Simulation summary

Pd$_{3}$Au (space group No. 139) by LAK (remark: doubtful) -> density of states within about 0.2 eV of the Fermi level 1.620 states/eV per atom, mean Fermi velocity 2.163 10⁵ m/s
Zr$_{2}$TiRh (space group No. 123) by HSE06 hybrid DFT -> density of states within about 0.2 eV of the Fermi level 0.937 states/eV per atom, mean Fermi velocity 3.073 10⁵ m/s, shear modulus (Hill average) 51.20 GPa, Young's modulus (Hill average) 136.4 GPa, elastic constant C11 201.0 GPa, elastic constant C12 114.2 GPa
LaIrP (space group No. 109) by DFT (PBEsol) -> density of states within about 0.2 eV of the Fermi level 0.609 states/eV per atom
MoCu$_{3}$Zn$_{2}$ (space group No. 123) by DFT (PBEsol) -> density of states within about 0.2 eV of the Fermi level 0.450 states/eV per atom, shear modulus (Hill average) 54.23 GPa, Young's modulus (Hill average) 146.5 GPa, elastic constant C11 231.1 GPa, elastic constant C12 131.6 GPa, elastic constant C13 139.1 GPa